Computed values

NaBiHf<sub>2</sub>O<sub>6</sub> (space group No. 99) by MACE-MPA-0+D3(BJ) (machine-learned potential) (remark: without LO-TO splitting) → ω<sub>max</sub>(Γ) 788 cm-1
Sr<sub>4</sub>AlNbO<sub>8</sub> (space group No. 12) by PBE → frequency of the lowest Γ-point optical mode (negative values denote imaginary frequencies) 89.75 cm-1